{"compound": "GaAlB2As4", "space_group": "No. 38", "method": "r2SCAN", "enthalpy of formation [eV atom⁻¹]": -0.11}
{"compound": "Sr4SnTe5", "space_group": "No. 166", "method": "MACE-MPA-0 (machine-learned potential)", "remark": "without LO-TO splitting", "maximum zone-center phonon frequency (no LO-TO splitting) [cm⁻¹]": 149}